First-principles data

With r²SCAN, we obtain for oxygen vacancy near the a-La<sub>2</sub>O<sub>3</sub>/a-SiO<sub>2</sub> interface (a-La<sub>2</sub>O<sub>3</sub> side, 4.9 Å from interface 1, site with 4 La nearest neighbors) (remark: one site in one model; shallow levels aren't counted; includes a wider rearrangement of the stack; the carrier is trapped on other atoms nearby; a lower structure may be missing) a stable charge with the Fermi level at the VBM of amorphous La2O3 of 2 e and a stable charge with the Fermi level at the CBM of amorphous La2O3 of -1 e.